Compound, Symmetry, Functional, Elastic constant C44 [GPa], Poisson's ratio (Hill average), Longitudinal speed of sound in a polycrystal [km/s], Transverse speed of sound in a polycrystal [km/s], Elastic Debye temperature [K]
rhombohedral In3Al2N2Sb3, R3m, MACE-MPA-0 (machine-learned potential), 17.95, 0.371, 3.829, 1.736, 199.7